Calculated properties

Formula; System; Method; Remark; log₁₀ of the rate coefficient in cm³ molecule⁻¹ s⁻¹ at 100 °C in the high-pressure limit; log₁₀ of the rate coefficient in cm³ molecule⁻¹ s⁻¹ at 200 °C in the high-pressure limit; log₁₀ of the rate coefficient in cm³ molecule⁻¹ s⁻¹ at 300 °C in the high-pressure limit; log₁₀ of the rate coefficient in cm³ molecule⁻¹ s⁻¹ at 400 °C in the high-pressure limit
the gas-phase ligand exchange RuF5 + Si2H6 → RuHF4 + SiH3SiH2F; -; transition-state theory with Eckart tunneling on PBE0-D3(BJ)//ωB97X-D3(BJ); "not checked against measurements; in ωB97M-V at 300 °C it's limited by collisions, so only an upper bound; overstated, as the saddle lies below the reactants"; -9.5; -9.5; -9.8; -10.2
gas-phase silyl group transfer between Co(CH₂CHCH₂)(CO)₃ and SiH₂Cl₂ producing Co(SiHCl₂)(CO)₃ and CH₃CHCH₂; -; transition-state theory with Eckart tunneling on PBE0-D3(BJ)//ωB97X-D3(BJ); "not checked against measurements; part of the path wasn't followed, so the barrier may be higher"; -25.0; -22.9; -21.5; -20.5
gas-phase reaction HfI4 + B(OH)(OSiH3)2 → Hf(OB(OSiH3)2)I3 + HI; "second reactant: a molecular model of boron's hydroxyl; surface modeled: silica"; transition-state theory with Eckart tunneling on PBE0-D3(BJ)//ωB97X-D3(BJ); "not checked against measurements; another of the model's groups binds in the highest saddle, which may lie too low"; -16.7; -16.5; -16.3; -16.2
MoOCl₄ + SiH₂I₂ → MoOCl₃I + SiH₂ClI (gas-phase ligand exchange); -; transition-state theory with Eckart tunneling on r2SCAN-D4//ωB97X-D3(BJ); not checked against measurements; -26.5; -24.2; -22.6; -21.5